{"compound": "electron-attachment-induced fragmentation of vapor-phase SbClBr2 into SbClBr⁻ and neutral Br", "method": "PBE0-D3(BJ)//ωB97X-D3(BJ)", "remark": "not checked against measurements; a ground state's spin is unsure", "thermochemical threshold energy at 0 K [eV]": 0.89}
{"compound": "an adlayer of CH3 on Si-terminated tetragonal WSi2(112)", "system": "1.24 nm² cell", "method": "rev-vdW-DF2", "remark": "the surface itself rearranges; at best metastable in rev-vdW-DF2", "work function (11.3 per nm²) [eV]": 3.83, "mean Bader charge per adsorbate (11.3 per nm²) [e]": -0.65}
{"compound": "reaction TiBr4* + SiI3* → TiBr3* + SiBrI3* on Si-terminated TiSi(210) (axes b < c < a)", "method": "optB88-vdW//rev-vdW-DF2", "remark": "this method puts whole depositions too far uphill; an adsorbate has partly split", "reaction energy (each species adsorbed separately) [eV]": 0.42}
{"compound": "Si–H bond-breaking reaction of Si(GeH3)2(OH)–H, a cluster model for SiGe, with OH⁻(aq)", "system": "plus 3 explicit H2O, etchant conc. 1 M, proceeding associatively", "method": "ωB97M-V/SMD//B3LYP-D4", "remark": "this method missed its lab check; the change with temperature is unreliable", "Gibbs energy barrier at 80 °C (largest rise from the reactants or any minimum reached first) [kJ/mol]": 59.2, "log10 of the Eyring rate per bond in s⁻¹ (80 °C, 1 mol/L of etchant)": 4.1}
{"compound": "amorphous Si3N4 with 4.3×10¹⁴ cm⁻² NH2 and 4.3×10¹⁴ cm⁻² NH", "system": "reaction RuCpEt(CO)2 → RuC9H10O2* (in which the surface's Si-N bond parts; RuCpEt(CO)2 = dicarbonyl(cyclopentadienyl)(ethyl)ruthenium) at a full inhibitor layer of acetic acid (bound by AcOH + NH2* → C2H3O2* + NH3; 4.3 per nm²), less one molecule per cell,, 1.16 nm² supercell, gas pressure 10 Pa", "method": "transition-state theory on HSE06-D3(BJ)//r²SCAN+rVV10", "remark": "not checked against measurements; its edge-sharing tetrahedra may be unusually reactive; one patch of a glass that a learned potential made; the product can fall back, so it assumes a further step that takes 1 s; the slab has a lower form; with estimated vibrations", "log10 of the net rate per site in s⁻¹, ignoring competing reactions (150 °C)": -10.2, "log10 of the net rate per site in s⁻¹, ignoring competing reactions (250 °C)": -8.9, "log10 of the net rate per site in s⁻¹, ignoring competing reactions (350 °C)": -9.3}
{"compound": "Si2CN4", "space_group": "Aea2, orthorhombic", "system": "In_{Si} defect", "method": "r²SCAN with HSE06 band edges + a polaron self-interaction correction", "remark": "this method missed its lab check on levels", "zero phonon line (electron capture at charge 0) [eV]": 4.49, "relaxation energy (electron capture at charge 0) [eV]": 0.68, "mean phonon energy (electron capture at charge 0) [meV]": 81, "lower bound on the Huang Rhys factor (electron capture at charge 0)": 8.3, "classical barrier to nonradiative capture (electron capture at charge 0) [eV]": 5.38, "emission width at 300 K (electron capture at charge 0) [eV]": 0.58}
{"compound": "conversion of HCl and Hf(OH)3(NH2) to NH3 and HfCl(OH)3 in an aqueous medium", "system": "in pure water, 1 M undissociated molecules, continuum solvation only", "method": "DLPNO-CCSD(T)/CBS//B3LYP-D4 plus ωB97M-V/SMD solvation", "remark": "checked against only a few measurements", "Gibbs energy of reaction at 25 °C [kJ/mol]": -106.2}
{"compound": "hydroxylated monoclinic ZrO2(-111), with 4.5 bridging OH per nm²", "system": "reaction C6H6N* + H* → aniline at a full inhibitor layer of aniline (bound by aniline + OH* → C6H6N* + H2O; 2.3 per nm²), 1.33 nm² cell", "method": "transition-state theory on rev-vdW-DF2//r²SCAN+rVV10", "remark": "r2SCAN+rVV10 missed its lab check on layers' densities and losses", "log10 of the net rate per site in s⁻¹, ignoring competing reactions (150 °C)": 1.2, "log10 of the net rate per site in s⁻¹, ignoring competing reactions (250 °C)": 4.4, "log10 of the net rate per site in s⁻¹, ignoring competing reactions (350 °C)": 6.6, "log10 of the net rate per site in s⁻¹, ignoring competing reactions (450 °C)": 8.1}
{"compound": "clean Cu(111)", "system": "inhibitor layer of chlorotrimethylsilane (bound by SiMe3Cl → SiC3H9* + Cl*), cell footprint 1.48 nm²", "method": "RPBE//r²SCAN+rVV10", "remark": "r2SCAN+rVV10 missed its lab check on layers' densities and losses; this layer may not form", "saturation coverage (until sites run out or further molecules gain over 0.5 eV less than the first) [molecules per nm²]": 2.0}
{"compound": "NH2 adsorption on chlorinated rutile-phase TiO2(110) (2.6 Cl_t and 2.6 Cl_br per nm²)", "system": "molecular adsorption, coverage 0.87 nm⁻²", "method": "r²SCAN+rVV10", "remark": "not checked against measurements; depends on the slab's thickness", "adsorption energy (negative if bound) [eV]": -1.54}
{"compound": "the reactant complex of the gas-phase insertion CuCl + SiF2 → Cu(SiClF2)", "system": "singlet", "method": "ωB97M-V//ωB97X-D3(BJ)", "remark": "not checked against measurements", "enthalpy at 298 K relative to the separated reactants [kJ/mol]": -133.9}
{"compound": "GaN (0001) face bearing NH3 on one in four first-layer Ga atoms and NH2 on all the others, once F has displaced 8.6 NH2/nm²", "system": "removal of one surface atom as GaF3(g), simulation cell with a 1.05 nm² cross-section parallel to the surface", "method": "HSE06//r²SCAN+rVV10", "remark": "not checked against measurements; an upper bound; the polar slab has an unscreened field", "removal energy (at the easiest site found, with any ligands taken from the surface) [eV]": 6.36}
{"compound": "interstitial N at the metastable form of the coincidence interface of RuAl(110) with O-terminated α-quartz SiO2(0001)", "system": "area per solute 1.26 nm², supercell with 10:6 surface cells, rotation angle 0°, in-plane strains in SiO2 of 1.1% and -1%", "method": "r²SCAN", "remark": "not checked against measurements; an idealized interface, with no sites tried inside the SiO2; the partner has distorted; the clean interface may be only metastable; may not be fully relaxed; the host has moments that may be an artifact; the interface was relaxed in a higher electronic state; the conductor would break within itself first; the fracture surfaces are metastable; the bare oxygen-rich face may have a lower form", "free-surface segregation energy from an interstitial site in bulk RuAl (negative if bound) (solute on the RuAl fracture surface) [eV]": -1.46}
{"compound": "NH4⁺-assisted cleavage by F⁻ of the Si–O bond in a Si(OSiH3)2(OH)-OSiH3 cluster representing SiO2 in water", "system": "associative route in 1 M pre-associated etchant with 3 extra explicit solvent waters", "method": "ωB97M-V/SMD//B3LYP-D4", "remark": "this method missed its lab check; the change with temperature is unreliable", "Gibbs energy barrier at 80 °C (largest rise from the reactants or any minimum reached first) [kJ/mol]": 82.1, "log10 of the Eyring rate per bond in s⁻¹ (80 °C, 1 mol/L of preassociated etchant)": 0.7}
{"compound": "diamond cubic Si", "space_group": "Fd-3m", "system": "interstitial Si, charge -1, spin 1/2, about C2v symmetry, nucleus: Si with 4 Si at 2.34 to 2.35 Å, 3.98 Å from the atom with the most spin, mean of 4 alike", "method": "DD-PBE0 on HSE06 geometries", "remark": "probably depends on the cell's size; sensitive to the k-mesh", "net spin on the atom (in its Voronoi cell) [electrons]": 0.009}
{"compound": "a-InGaZnO4 (low density, 5.24 g/cc)", "system": "H atom (neighbours Zn at 1.76 Å (which has 4 O); nearest O at 2.39 and 2.56 Å) with the most spin in its sphere at interstitial H (charge 0; as H on metal; nearest metals Zn at 1.8 Å, Ga at 3.1 Å, Zn at 3.2 Å, In at 3.2 Å and In at 3.3 Å)", "method": "r²SCAN", "remark": "a learned potential made the glass; this form is never the stable one in HSE06", "isotropic ¹H hyperfine coupling [MHz]": 1058, "principal ¹H hyperfine value (smallest in size) [MHz]": 1055, "principal ¹H hyperfine value (middle in size) [MHz]": 1059, "principal ¹H hyperfine value (largest in size) [MHz]": 1061}
{"compound": "non-crystalline In–Ga–Zn oxide with [In]:[Ga]:[Zn] = 4:2:3", "system": "O atom (bonded to 3 In and 1 Zn; 3.29 Å from the defect) at an O vacancy (charge 0; the missing O was bonded to 3 In and 1 Zn; nearest metals Zn at 1.8 Å, In at 2.1 Å, In at 2.6 Å, In at 2.7 Å and Ga at 3.1 Å)", "method": "r²SCAN", "remark": "such values missed their lab check; a learned potential made the glass", "quadrupole coupling C_Q of ¹⁷O [MHz]": -2.45, "field-gradient asymmetry η": 0.87}
{"compound": "clean W(110)", "system": "reaction Zr(NMe2)4 → C8H23N4Zr* + H* (by C-H scission; Zr(NMe2)4 = tetrakis(dimethylamido)zirconium) at a full inhibitor layer of acetic acid (bound by AcOH → C2H3O2* + ½ H2; 7.4 per nm²), less one molecule per cell,, 1.48 nm² supercell, gas pressure 10 Pa", "method": "transition-state theory on r²SCAN+rVV10", "remark": "not checked against measurements; a product has no bond to the surface, and might desorb; an unconfirmed saddle; assumes that the H is carried off; with estimated vibrations", "log10 of the net rate per site in s⁻¹, ignoring competing reactions (150 °C)": -22.9, "log10 of the net rate per site in s⁻¹, ignoring competing reactions (250 °C)": -19.9, "log10 of the net rate per site in s⁻¹, ignoring competing reactions (350 °C)": -17.8}
{"compound": "initially clean Ni(111) after adsorption of 14.4 S atoms per nm²", "system": "simulation cell with a 0.62 nm² cross-section parallel to the surface", "method": "r²SCAN+rVV10", "remark": "a rebuilt layer, which a real surface needn't reach; from a provisional projection", "mean ICOHP of the intact back bonds to Ni before the modification (surface Ni bonded to 1 S of the added atoms) [eV]": -1.02, "mean ICOHP of the intact back bonds to Ni after the modification (surface Ni bonded to 1 S of the added atoms) [eV]": -1.00}
{"compound": "OH-terminated α-cristobalite SiO2(101) with 4.9 single Si-OH groups per nm²", "system": "band of the O-H stretch of weakly hydrogen-bonded OH bonded to Si (4 modes per cell), cell covering 1.6 square nanometres", "method": "rev-vdW-DF2", "mean length of the stretching bonds [Å]": 0.981}
{"compound": "non-crystalline In–Ga–Zn oxide with [In]:[Ga]:[Zn] = 1:1:2", "system": "O atom (bonded to 1 In and 2 Ga; to 1 In, 1 Ga and 2 Zn without the defect; 1.56 Å from the defect) at interstitial H (charge -1; as a hydroxyl; nearest metals Zn at 2.6 Å, Zn at 2.6 Å, Ga at 2.6 Å, Ga at 2.6 Å and In at 2.9 Å)", "method": "LAK on r²SCAN geometries", "remark": "such values missed their lab check; a learned potential made the glass; metals trap two of the electrons, and in HSE06 such forms are almost never as stable as charge +1; includes a lasting rearrangement of the glass", "quadrupole coupling C_Q of ¹⁷O [MHz]": -3.78}
{"compound": "wurtzite AlN", "space_group": "P6_3mc, hexagonal", "system": "H_{i} defect, M_tot = 0 μ_B at q = +1, M_tot = 1 μ_B at q = 0, metastable state at q = +1", "method": "HSE06", "remark": "one charge is never the lowest (negative U); one vibration describes it poorly; from an extrapolated curve; such values missed their lab check", "Huang Rhys factor (charge 0, from the geometry of charge +1)": 36}
{"compound": "3C-SiC", "space_group": "F-43m, cubic", "system": "As_{i} defect", "method": "HSE06", "remark": "a lower state may be missing; an unsure finite-size correction; the guest may have taken a host atom's site; this method missed its lab check", "transition level above valence band (+5/+2) [eV]": 0.77, "transition level below conduction band (+5/+2) [eV]": 1.46}
{"compound": "non-crystalline In–Ga–Zn oxide with [In]:[Ga]:[Zn] = 1:3:6", "system": "H atom (neighbours Ga at 1.56 Å (which has 3 O), Zn at 2.08 Å (4 O); nearest O at 2.40 and 2.63 Å) at interstitial H (charge -1; as H on metal; nearest metals Ga at 1.6 Å, Zn at 2.1 Å, In at 2.7 Å, Zn at 3.2 Å and Ga at 3.3 Å)", "method": "LAK on r²SCAN geometries", "remark": "such values missed their lab check, which had only other elements; a learned potential made the glass; usually not the lowest form at this charge; includes a lasting rearrangement of the glass", "quadrupole coupling C_Q of ²H [MHz]": 0.078, "field-gradient asymmetry η": 0.12}
{"compound": "Zr3O", "space_group": "R-3c", "system": "r2SCAN structure", "method": "r²SCAN with spin–orbit coupling", "product ρλ of resistivity and mean free path (constant mean free path, along a) [×10⁻¹⁶ Ω m²]": 50.3, "product ρλ of resistivity and mean free path (constant mean free path, along c) [×10⁻¹⁶ Ω m²]": 20.9, "product ρλ of resistivity and mean free path (constant mean free path, from the conductivity's mean over directions) [×10⁻¹⁶ Ω m²]": 34.3}
{"compound": "half-monolayer (2×1) phase of O in triply coordinated sites on Mo(110)", "system": "surface Mo atom (bonded to O and 10 Mo, and to S of the adsorbate; 1.1 Å below the adsorbate-free surface's top heavy atom) beside reacted H2S (split into SH (on Mo) and H (on Mo)), surface coverage 0.89 nm⁻²", "method": "r²SCAN on r²SCAN+rVV10 geometries", "remark": "other products may be lower", "Bader charge of Mo (ground state) [e]": 0.53, "Bader charge of Mo (with the core hole, counting its charge) [e]": 0.08}
{"compound": "non-crystalline In–Ga–Zn oxide with [In]:[Ga]:[Zn] = 5:1:3", "system": "O atom (neighbours In at 2.13 Å (which has 5 O), Zn at 2.14 Å (5 O), In at 2.19 Å (6 O), In at 2.41 Å (6 O); 3.87 Å from the defect) at interstitial H (charge -1; as H on metal; nearest metals In at 2.0 Å, In at 2.1 Å, In at 2.3 Å, Zn at 2.8 Å and Ga at 3.4 Å)", "method": "LAK on r²SCAN geometries", "remark": "such values missed their lab check; a learned potential made the glass; usually not the lowest form at this charge; the sign means little, as η is near 1", "quadrupole coupling C_Q of ¹⁷O [MHz]": -1.06, "field-gradient asymmetry η": 0.97}
{"compound": "Hg3Ca5", "space_group": "I4/mcm, tetragonal", "system": "DFT-r2SCAN optimised crystal structure", "method": "r²SCAN with spin–orbit coupling", "product ρλ of resistivity and mean free path (constant mean free path, along a) [×10⁻¹⁶ Ω m²]": 33.1, "product ρλ of resistivity and mean free path (constant mean free path, along c) [×10⁻¹⁶ Ω m²]": 29.2, "product ρλ of resistivity and mean free path (constant mean free path, from the conductivity's mean over directions) [×10⁻¹⁶ Ω m²]": 31.7}
{"compound": "gas-phase dissociative electron attachment e⁻ + As(vinyl) → As + C2H3⁻", "method": "B2GP-PLYP-D3(BJ)//ωB97X-D3(BJ)", "remark": "not checked against measurements", "thermochemical threshold energy at 0 K [eV]": 2.23}
{"compound": "Ge", "space_group": "Fd-3m, cubic", "system": "[11-2] shear on (111) at fixed hydrostatic p = 8 GPa, other σ_ij relaxed, σ and ε taken with respect to the unsheared state at p", "method": "r²SCAN", "volume change (at 21% shear strain) [%]": -1.1, "volume change (at 24.5% shear strain) [%]": -1.7, "volume change (at 28% shear strain) [%]": -2.2}
{"compound": "ZrSiO4", "space_group": "I41/amd", "system": "vacancy of O, charge +2, atom: Zr with 7 O at 2.01 to 2.29 Å, 2.3 Å from the defect", "method": "r²SCAN", "Bader charge of Zr (ground state) [e]": 2.72, "change in the Bader charge of Zr (from the perfect crystal) [e]": -0.03}
{"compound": "reaction Ti(N(CH3)2)2(NH2)(Cp)* → Ti(N(CH3)2)2(Cp)* + NH2* on N/Ti-terminated TiN(100)", "method": "harmonic transition-state theory on r²SCAN+rVV10//rev-vdW-DF2", "remark": "the same calculation in rev-vdW-DF2 missed its lab check on barriers", "log10 of the forward rate constant in s⁻¹ (200 °C)": 3.2, "log10 of the forward rate constant in s⁻¹ (300 °C)": 4.8, "log10 of the forward rate constant in s⁻¹ (400 °C)": 6.0, "log10 of the backward rate constant in s⁻¹ (300 °C, per site at unit coverages)": 4.4}